reaction Ni(CH3NC(CH3)NCH2)(Me-amd)* → Ni(Me-amd)* + CH3NC(CH3)NCH2* on Ni/Si-terminated NiSi(010) (axes b < a < c), Me-amd: N,N'-dimethylacetamidinate
functional: harmonic transition-state theory on RPBE//rev-vdW-DF2
remark: the surface itself rearranges; the path may rise further; may include a sideways shift of the top layer, which this method favours; only an estimate, as no saddle converged
200 °C forward rate constant, log10(k/s⁻¹): 11.5
300 °C forward rate constant, log10(k/s⁻¹): 11.6
400 °C forward rate constant, log10(k/s⁻¹): 11.7